{"compound": "tetragonal V2SiO5", "space_group": "I41/amd, tetragonal", "system": "aluminum replacing silicon (Al_Si), 1/4 substitution", "method": "hybrid DFT (HSE06)", "remark": "doubtful: the k-points may have missed a band edge, or a crossing of bands", "computed HOMO-LUMO gap [eV]": 0.137}
{"compound": "trigonal ordered Cd0.5Hg0.5Se0.5Te0.5", "space_group": "P3m1, trigonal", "method": "DFT (PBEsol)", "computed HOMO-LUMO gap [eV]": 0.000}
{"compound": "trigonal In5AlP4Sb2", "space_group": "P3m1, trigonal", "system": "tin replacing antimony (Sn_Sb) (site 1 of 2), 1/6 substitution", "method": "DFT (r2SCAN)", "computed HOMO-LUMO gap [eV]": 0.000}
{"compound": "hexagonal SnGe2C", "space_group": "P-6m2, hexagonal", "system": "neutral missing germanium atom (V_Ge) (next to 4 Ge), 32-atom simulation cell", "method": "hybrid DFT (HSE06)", "computed HOMO-LUMO gap [eV]": 0.000}
{"compound": "trigonal ZrSnPtS6", "space_group": "P3m1, trigonal", "system": "antimony replacing sulfur (Sb_S) (site 2 of 6), 1/24 substitution", "method": "r2SCAN+D3(BJ)", "computed HOMO-LUMO gap [eV]": 0.000}
{"compound": "ilmenite-type calcium stannate", "system": "molybdenum replacing tin (Mo_Sn), 1/6 substitution", "method": "hybrid DFT (HSE06)", "remark": "doubtful: the run may have ended in a false, metastable or unconverged electronic or spin state", "computed HOMO-LUMO gap [eV]": 0.370}
{"compound": "Co3Si7", "space_group": "Im-3m", "system": "Ge substituting for Si (4-fold site), 1 in 28", "method": "DFT (PBEsol)", "computed HOMO-LUMO gap [eV]": 0.133}
{"compound": "β-selenium dioxide", "system": "iron replacing selenium (Fe_Se) (site 1 of 2), 12.5% Fe doping", "method": "hybrid DFT (HSE06)", "computed HOMO-LUMO gap [eV]": 0.629, "total spin magnetic moment of the cell [μ_B]": 4, "largest on-site spin moment [μ_B]": 3.694}